Computed values

Formula; System; Functional; Remark; Result
gas-phase reaction Ir(hfac)(CO)2 → Ir(hfac)(CO) + CO; hfac: hexafluoroacetylacetonato; a collision-limit estimate on PBE0-D3(BJ); not checked against measurements; "log₁₀ of the upper-bound high-pressure-limit rate coefficient in s⁻¹ at 200 °C -14.9; log₁₀ of the upper-bound high-pressure-limit rate coefficient in s⁻¹ at 300 °C -9.0; log₁₀ of the upper-bound high-pressure-limit rate coefficient in s⁻¹ at 400 °C -5.0"
2H polytype of WS2 (P63/mmc) with niobium replacing 12.5% of the tungsten (2.3×10²¹ dopant atoms per cm³); layered bulk, neutral dopants in a periodic supercell, undoped r2SCAN+rVV10 lattice parameters, without SOC; HSE06 on r2SCAN+rVV10 geometries; not checked against measurements; "VBM shift upon doping, with host-core alignment 0.321 eV; band-unfolding weight of the VBM state 94 %; VBM weight on Nb 12 %; CBM shift upon doping, with host-core alignment 0.112 eV; unfolded weight at the conduction band edge Ec 95 %; projection of the CBM state onto Nb 2.6 %"
wurtzite Al0.75Sc0.25N:Hf with 6.25% cation-site substitution and 2.08% of cation sites vacant for charge compensation; relaxed lattice parameters and positions (zero stress), one Al32Sc12Hf3N48 SQS, no configurational averaging; DFT-LDA; the same calculation in r2SCAN+rVV10 missed its lab check; electromechanical coupling coefficient k_t² 24.7 %
porous organosilicate glass (SiCOH) with a CH3:Si ratio of 2:3 (Si27C18O45H54 model); reaction Si-O + H2O → Si-OH + H-O of one molecule with one Si-O bond, one site chosen for a low-lying TS, d(Si–O) = 1.61 Å, ∠Si–O–Si = 133°, 4 O on the attacked Si, 2 Si on the leaving O; r2SCAN+rVV10; "this method missed its lab check on reaction energies; the glass is a bond-switching model"; energy change on reaction, starting from the free gas and the gas-free glass (negative when favoured) -0.22 eV
wurtzite Al0.83Sc0.17N alloyed with Gd at 4.17% of the cation sites; relaxed lattice parameters and positions (zero stress), one Al38Sc8Gd2N48 SQS, no configurational averaging; r2SCAN+rVV10; not checked against measurements; "lattice parameter a 3.209 Å; lattice constant c 5.042 Å"
amorphous HfO2 MIM capacitor with Pt(111) electrodes; "O atom (bonded to 3 Hf at 2.09 to 2.19 Å and 1 Pt at 2.14 Å; 1.9 Å into the amorphous HfO2 from the electrode's outer plane) in a stack"; LAK ΔSCF on r2SCAN geometries; "atoms' shifts narrowly missed their lab check; one small model of the interface; the stack has a lower, rebuilt form; the shift's zero is unsure by a few tenths of an eV"; O 1s binding energy shift relative to the average in amorphous HfO2 at 3 to 5.5 Å from the metal 0.01 eV
Rh(acac) + H2 → RhH2(acac) (oxidative addition, gas phase); acac: acetylacetonate; ωB97X-D3(BJ); a species has a lower, rearranged form; "H···H separation in the product (cleaved bond) 1.88 Å; Mayer index of the scissile H–H bond after cleavage, in the product 0.05; Rh-H distance (shorter new bond in the product) 1.52 Å; Rh-H Mayer bond order (shorter new bond in the product) 0.93; Rh-H distance (longer new bond in the product) 1.53 Å; Rh-H Mayer bond order (longer new bond in the product) 0.92"
otherwise hydrogen-covered 4H-SiC(000-1); reaction H(g) + CH3* → CH2* + H2(g) (abstraction by a radical) at a surface C atom, next to an H-covered C atom, in-plane cell area 0.98 nm²; r2SCAN+rVV10; not checked against measurements; "ΔE_ads before reaction (negative if bound) -0.09 eV; energy of reaction between isolated reactants and isolated products -0.45 eV; energy of the adsorbed products relative to the separated reactants, before desorption -0.49 eV; desorption energy E_des (gaseous product) 0.05 eV"